First-principles data

| formula | space group | system | functional | result |
|---|---|---|---|---|
| FeCo2Ni | R3m, #160 | - | BEEF-vdW | density of states within about 0.2 eV of the Fermi level 0.936 states/eV per atom; mean Fermi velocity 2.991 10⁵ m/s; spin polarisation near the Fermi level -66.20 %; largest spin moment on one atom 2.477 μB |
| NiSn | - | (11-20)-oriented film, slab thickness of about 14 Å | r2SCAN meta-GGA | theoretical band gap 0.00 eV |
| Cd5ZnS3Te3 | Cm | neutral Te-on-Cd antisite (site 4 of 5), 36-atom cell, from the pure elements | DFT (PBEsol) | defect formation energy 2.23 eV |
| A15 niobium-germanium | Pm-3n, #223 | Sn(Nb) center, 1 of 24 replaced | SCAN+rVV10 | density of states within about 0.4 eV of the Fermi level 0.796 states/eV per atom |